Calculated properties

With optB88-vdW, we obtain for IrCoSi2 [Pmn21] an average DOS within approximately ±0.2 eV of the Fermi level of 0.473 states/eV per atom.

Calculations on HfTaSi [No. 46] with PBEsol yield an average DOS within approximately ±0.2 eV of the Fermi level of 0.532 states/eV per atom, a VRH shear modulus G of 123.5 GPa, a Young's modulus (Voigt–Reuss–Hill average) of 303.0 GPa, an isotropic Poisson ratio (VRH) of 0.226, a polycrystalline longitudinal sound velocity of 5.239 km s⁻¹ and a vt (polycrystal) of 3.116 km s⁻¹.